DFT results

Within PBEsol, ordered In0.5Ga0.5P0.5As0.5 (No. 8) (uniaxial strain ε = +3% along [001]) is found to have a mean atomic volume of 24.4 Å³ per atom.
Cr2FePtNi2 (No. 99) was studied in LDA, where its calculated band-gap energy equals 0.00 eV.